First-principles data

* vacancy of O at the 180° domain wall on (11-20) in R3c LiNbO3, Y-wall geometry, charge state +2, defect at (0.25, 0.625, 0.875) in the paraelectric parent's rhombohedral setting, one defect per 82 Å² of wall area: HSE06 on r2SCAN+rVV10 geometries (remark: not checked against measurements; uncorrected for its images' field, which can attract the wall) barrier to the wall stepping through the defect in the more favourable direction 0.197 eV, domain-wall step barrier through the defect, harder direction 0.225 eV, overall migration barrier of the domain wall past the defect in the easier direction 0.291 eV, overall energy barrier for the domain wall to pass the defect, harder direction 0.326 eV
* Al(EtCp)Cl2 adsorbed on Al/Ir-terminated IrAl(110): detailed balance with unit sticking on r2SCAN+rVV10//rev-vdW-DF2 (remark: the same calculation in rev-vdW-DF2 missed its lab check on binding energies) log10(k_des/s⁻¹) at 200 °C -18.7, log10(k_des/s⁻¹) at 300 °C -12.0, log10(k_des/s⁻¹) at 400 °C -7.4
* bare ruthenium(0001), reaction [C6H5N]H* + Ti(NMe2)4 → [C6H5N]Ti(NMe2)3* + HNMe2 (Ti(NMe2)4 = tetrakis(dimethylamido)titanium) at a full inhibitor layer of aniline (bound by aniline → C6H6N* + ½ H2; 1.9 per nm²), surface cell area 1.57 nm²: rev-vdW-DF2//r2SCAN+rVV10 (remark: not checked against measurements) ΔE_TS (vs. separated reactants) -0.21 eV, transition-state energy relative to the adsorbed state 0.60 eV, reaction energy from the separated reactants to the adsorbed products -0.87 eV, reaction energy from the separated reactants to the separated products -0.53 eV
* Gd-doped wurtzite GaN with Gd on 33.3% of cation sites, (0001) growth plane, -2% biaxial strain, one quasi-random Ga32Gd16N48 simulation cell, free of domain walls: r2SCAN+rVV10 (remark: not checked against measurements) e33 1.00 C/m², e31 -0.77 C/m², e15 -0.59 C/m², effective e31 of a clamped film -1.26 C/m²
* OH-covered Cu2O(100) (5.6 bridging OH per nm²), a model for native Cu oxide, reaction O-H* + Ru(tmm)(CO)3 → O-Ru(CO)3(tmm·H)* (Ru(tmm)(CO)3 = tricarbonyl(trimethylenemethane)ruthenium) at a full inhibitor layer of acetic acid (bound by AcOH + OH* → C2H3O2* + H2O; 5.6 per nm²), less one molecule per cell,, lateral cell area 1.43 nm², under 10 Pa of gas: transition-state theory on r2SCAN+rVV10 (remark: not checked against measurements; other bonds change too; with estimated vibrations) log10 of the first-order pre-exponential factor for reaction of the adsorbed species in s⁻¹ at 250 °C 12.9, log10 of the surface reaction rate constant relative to the adsorbed state, k in s⁻¹, T = 250 °C -3.9
* rutile TiO2/SnO2 (001) superlattice, 1 and 3 cation planes in turn, stress-free, space group Cmmm, the ideal rutile cell's axes a ≤ b, single domain at 0 K and fixed strain: r2SCAN+rVV10 with PBEsol's Born charges and ε∞ (remark: this method missed its lab check; undoped rutile TiO2 comes out much too soft) mean static relative permittivity 19.9, out-of-plane static relative permittivity 18.7, static relative permittivity along the a axis 20.5, static ε_r along b 20.5, static ε_r along c 18.7
* Ta (Im-3m), free-standing 0.44 nm diameter [110] nanowire, 4 atoms per repeat, 300 K, current along the wire: PBEsol + non-self-consistent spin-orbit coupling on rescaled r2SCAN geometries (remark: not checked against measurements; run without spin, though it may be magnetic) G_ball (ΔE_F = -0.2 eV) 3.94 G₀, G_ball (ΔE_F = -0.1 eV) 3.99 G₀, G_ball (ΔE_F = +0.1 eV) 3.87 G₀, G_ball (ΔE_F = +0.2 eV) 3.46 G₀
* Ir (iridium) (No. 225), suspended (111)-oriented film, 0.67 nm in thickness,, 3 atomic planes, ordered array of 7.8 Cl adatoms per nm² on the upper surface, at 300 K, current flow in the [1-21] direction: DFT (r2SCAN) (remark: not checked against measurements; the adsorbed atoms are so close that they probably repel and overlap) width-normalized ballistic conductance at ΔE_F = -0.2 eV 14.3 G₀/nm, width-normalized ballistic conductance at ΔE_F = -0.1 eV 14.4 G₀/nm, width-normalized ballistic conductance at ΔE_F = +0.1 eV 14.4 G₀/nm, width-normalized ballistic conductance at ΔE_F = +0.2 eV 15.0 G₀/nm
* SiO2 (amorphous, ordinary density, from bond switching), one CO molecule, diffusion bottleneck in a single cell, Si10O10 ring, centred 2.5 Å from the closest atom of the pristine glass, closest O···O contact 2.68 Å: r2SCAN+rVV10 (remark: the glass is a bond-switching model) hop distance over the barrier 5.3 Å, maximum net displacement of a glass atom in the jump over the barrier 0.1 Å, diffusion barrier of that individual hop from its less stable site, with coarser settings 0.24 eV, barrier height of that single hop above the lower of its two minima, at coarser numerical settings 0.45 eV
* interstitial H in amorphous In-Ga-Zn-O with an In:Ga:Zn atomic ratio of 1:3:6, simulation cell of 154 atoms, sample ID 8: HSE06 + transition-state theory with r2SCAN prefactors (remark: a learned potential made the glass; the activation energy is too high, to judge by measurements) E_a of defect diffusion in charge state +1, 100–400 °C 1.22 eV, base-10 logarithm of the diffusivity prefactor D_0 in cm²/s in the +1 charge state, 100–400 °C -1.0
* an isolated pair of neutral Na and Lu atoms, lowest electronic state found, head-on collision, by centre-of-mass energy: scalar-relativistic Hartree-Fock (remark: not checked against measurements) r_min at 1 eV 2.467 Å, r_min at 3 eV 2.050 Å, r_min at 10 eV 1.630 Å, r_min at 30 eV 1.304 Å, r_min at 100 eV 0.982 Å, r_min at 300 eV 0.733 Å
* nitrogen-containing SiO2 on the ±(0001) surfaces of 4H-SiC, C atom (bonded to 3 Si at 1.81 to 1.85 Å; 1.6 Å from the defect's centre; 0.9 Å into the 4H-SiC from the interface at the C face (000-1) of 4H-SiC) at interstitial H (charge -1; 0.7 Å into the amorphous SiO2 from the interface at the C face (000-1) of 4H-SiC) in a stack: PBEsol ΔSCF on HSE06 geometries (remark: atoms' shifts narrowly missed their lab check; one small model of the interface; the H stays a proton, with its electrons on the stack's own atoms) XPS binding-energy shift of C 1s from the same atom's defect-free value -3.58 eV, C 1s chemical shift due to initial-state effects, relative to the same atom in the defect-free system -3.48 eV, final-state term of ΔE_B(C 1s) relative to the same atom in the defect-free model -0.10 eV